{"compound": "film of ThRh3 (100) [Pm-3m] on TaN (100) [Fm-3m]", "method": "r2SCAN+rVV10", "remark": "the work of separation and contact potential missed their lab checks", "work of separation [J/m²]": 3.44}
{"compound": "film of LaPd3 (111) [Pm-3m] on B (10-11) [R-3m]", "method": "r2SCAN+rVV10", "remark": "this method failed a lab check: work of separation", "work of separation [J/m²]": 2.69}
{"compound": "Pn-3m SiC2N4(111) on P3121 GaPO4(0001)", "method": "r2SCAN+rVV10", "work of separation [J/m²]": 1.13}
{"compound": "film of V2AlC (0001) [P6_3/mmc] on AgLaOS (001) [P4/nmm]", "method": "r2SCAN+rVV10", "remark": "this method failed a lab check: work of separation", "work of separation [J/m²]": 1.93}
{"compound": "film of Cu2O (110) [Pn-3m] on Cu2CdGeTe4 (110) [I-42m]", "method": "r2SCAN+rVV10", "work of separation [J/m²]": 0.80, "interface dipole [eV]": -0.17}
{"compound": "film of MgGeP2 (101) [I-42d] on AgAlSe2 (101) [I-42d], lattice match 3", "method": "r2SCAN+rVV10", "work of separation [J/m²]": 0.92, "interface dipole [eV]": -0.51}
{"compound": "film of Cu3TaSe4 (110) [P-43m] on La2Zr2O7 (110) [Fd-3m]", "method": "r2SCAN+rVV10", "work of separation [J/m²]": 0.61, "interface dipole [eV]": 2.66}
{"compound": "film of LuPd (110) [Pm-3m] on SrGa4O7 (001) [C2/c]", "method": "r2SCAN+rVV10", "remark": "this method failed a lab check: work of separation", "work of separation [J/m²]": 2.50}
{"compound": "AlPO4 (10−12) covered by Cu (001)", "method": "r2SCAN+rVV10", "remark": "this method failed a lab check: a work of adhesion's change between two substrates", "work of separation [J/m²]": 0.65, "work of adhesion (at most twice the metal's surface energy) [J/m²]": 0.65, "contact angle [degrees]": 133}
{"compound": "film of SiO2 (101) [I-42d] on YPO4 (110) [I4_1/amd]", "method": "r2SCAN+rVV10", "work of separation [J/m²]": 0.81, "interface dipole [eV]": 0.56}
{"compound": "film of TaP (001) [I4_1md] on Ge (111) [Fd-3m]", "method": "r2SCAN+rVV10", "remark": "this method failed a lab check: work of separation", "work of separation [J/m²]": 1.55}
{"compound": "P63/mmc CuS(0001) on Pnma BaH2(100)", "method": "r2SCAN+rVV10", "remark": "this method failed a lab check: work of separation", "work of separation [J/m²]": 0.93}
{"compound": "film of Cu3TaTe4 (110) [P-43m] on KBr (110) [Fm-3m]", "method": "r2SCAN+rVV10", "work of separation [J/m²]": 0.42}
{"compound": "film of SiO2 (100) [I-42d] on CdSnAs2 (110) [I-42d]", "method": "r2SCAN+rVV10", "work of separation [J/m²]": 0.59, "interface dipole [eV]": 0.80}
{"compound": "P63/mmc CuS(0001) on P-3m1 Ge2Sb2Te5(0001)", "method": "r2SCAN+rVV10", "remark": "this method failed a lab check: work of separation", "work of separation [J/m²]": 0.40}
{"compound": "film of ZrO2 (110) [Fm-3m] on C (110) [Fd-3m]", "method": "r2SCAN+rVV10", "work of separation [J/m²]": 1.34, "interface dipole [eV]": -3.50}
{"compound": "film of Al6Ge5 (10-11) [R-3c] on MgNb2O6 (100) [Pbcn]", "method": "r2SCAN+rVV10", "work of separation [J/m²]": 1.19}
{"compound": "film of HfC (100) [Fm-3m] on Ta5B6 (010) [Cmmm]", "method": "r2SCAN+rVV10", "work of separation [J/m²]": 5.97, "contact potential [eV]": -0.20}
{"compound": "film of PtSi (011) [Pnma] on B4C (010) [Cm]", "method": "r2SCAN+rVV10", "remark": "this method failed a lab check: work of separation", "work of separation [J/m²]": 2.94}
{"compound": "film of AuSn (10-11) [P6_3/mmc] on CuNbO3 (110) [C2/m]", "method": "r2SCAN+rVV10", "remark": "this method failed a lab check: work of separation", "work of separation [J/m²]": 0.63}
{"compound": "film of ZrSi2 (010) [Cmcm] on PdSi (011) [Pnma]", "method": "r2SCAN+rVV10", "remark": "the work of separation and contact potential missed their lab checks", "work of separation [J/m²]": 2.77, "contact potential [eV]": -0.61}
{"compound": "Ga-terminated Ti2GaC (0001) covered by Pt (111)", "method": "r2SCAN+rVV10", "remark": "this method failed its lab check", "work of separation [J/m²]": 4.21, "work of adhesion (at most twice the metal's surface energy) [J/m²]": 3.73}
{"compound": "Fm-3m LaSe(100) on I41md TaP(001)", "method": "r2SCAN+rVV10", "remark": "the work of separation and contact potential missed their lab checks", "work of separation [J/m²]": 1.57}
{"compound": "film of NbP (001) [I4_1md] on TaIr3 (100) [Pm-3m]", "method": "r2SCAN+rVV10", "remark": "the work of separation and contact potential missed their lab checks", "work of separation [J/m²]": 4.13, "contact potential [eV]": -0.47}
{"compound": "film of TiW (100) [Fd-3m] [bcc (100)] on NbAs (001) [I4_1md]", "method": "r2SCAN+rVV10", "remark": "the work of separation and contact potential missed their lab checks", "work of separation [J/m²]": 2.94, "contact potential [eV]": -0.44}
{"compound": "film of Ba2BiSbO6 (11-20) [R-3] on Y3Al5O12 (110) [Ia-3d]", "method": "r2SCAN+rVV10", "work of separation [J/m²]": 1.46, "interface dipole [eV]": -0.45}
{"compound": "Mo2C (101) covered by Rh (111)", "method": "r2SCAN+rVV10", "remark": "this method failed its lab check", "work of separation [J/m²]": 4.36, "work of adhesion (at most twice the metal's surface energy) [J/m²]": 4.36, "contact angle [degrees]": 51}
{"compound": "film of BeSe (110) [F-43m] on GeO2 (10-10) [P3_121]", "method": "r2SCAN+rVV10", "work of separation [J/m²]": 1.14, "shortest distance across [Å]": 1.50, "interface dipole [eV]": -0.11}
{"compound": "α-silicon nitride-type Si3N4 (10−10) covered by Pt3Sn (111)", "method": "r2SCAN+rVV10", "remark": "this method failed its lab check", "work of separation [J/m²]": 2.16, "work of adhesion (at most twice the metal's surface energy) [J/m²]": 2.16}
{"compound": "HfC (110) covered by Sr (111)", "method": "r2SCAN+rVV10", "work of separation [J/m²]": 2.49, "work of adhesion (at most twice the metal's surface energy) [J/m²]": 0.86, "contact angle [degrees]": 0}
{"compound": "P-4m2 Ga2AsP(001) [zincblende (100)] on F-43m GaP(100), fit 2", "method": "r2SCAN+rVV10", "work of separation [J/m²]": 2.58, "interface dipole [eV]": -0.12}
{"compound": "bilayer LuSBr", "method": "r2SCAN+rVV10", "remark": "this method failed a lab check: work of separation", "work of separation [J/m²]": 0.209}